First-principles data

## amorphous InGaZnO4, Ga atom (bonded to 5 O; to 4 O without the defect; 2.70 Å from the defect) at interstitial H (charge +1; as a hydroxyl; nearest metals Zn at 2.2 Å, Zn at 2.4 Å, In at 2.5 Å, Ga at 2.7 Å and Ga at 2.8 Å)
HSE06 on r2SCAN geometries results
remark: such values missed their lab check; a learned potential made the glass
⁷¹Ga QCC (C_Q): -10.0 MHz